First-principles data

formula, space group, system, method, remark, substitution energy E_sub [eV]
Ba₂InSbSe₅, P2₁, "S_Se defect (next to 1 In and 2 Sb), 1 in 20", r2SCAN, "doubtful: the cells may differ in a second way, such as a distortion that only some of them made, so their differences needn't come from the stated change", -0.19
Ta5B2Si, Fmmm, "In substituting for Si, 1 in 4", r2SCAN+D3(BJ)-ATM+SOC, -, 3.51
α-As₂Te₃, C2/m, "Au_As defect (6-fold site), 1 in 12", HSE06, doubtful: it includes the strain energy of another functional's geometry, 0.75
Ga₄N₂PAs, Amm2, "Si_As defect, 1 in 6", HSE06, doubtful: it includes the strain energy of another functional's geometry, 1.60
LaB3O6, C2/c, "In substituting for B (3-fold site), 1 in 12", r2SCAN, doubtful: the cell isn't fully relaxed, 4.18
Pd₉CuBi₂, P4/mmm, "Pb_Bi defect, 1 in 4", r2SCAN, -, -0.09
Ba₄ZnIn₂, I4/mmm, "Al_In defect, 1 in 8", optB88-vdW, doubtful: it includes the strain energy of another functional's geometry, 0.60
TiO, Pm, "S_O defect (site 1 of 9), 1 in 18", HSE06, doubtful: it includes the strain energy of another functional's geometry, 4.82